DFT results

MgTa2O6 [P4_2/mnm], substitutional Sc on the Ta site, sublattice concentration 1/8 by SevenNet-l3i5 (machine-learned potential) => ΔE_sub 3.29 eV
SrGe2O5 [P-1], neutral H interstitial, 48-atom cell by HSE06 => calculated widest gap in the density of states around E_F 4.108 eV, calculated energy gap between occupied and unoccupied states 0.000 eV
Cu9ZnGa2 [P4/mmm], neutral Zn-on-Cu antisite (site 1 of 4), 48-site supercell by SOGGA => DOS within ~0.4 eV of E_F 0.291 states/eV per atom
In2AlSb3(001) surface [Pmmn], 10.5-Å-thick slab by r2SCAN => calculated energy gap 0.00 eV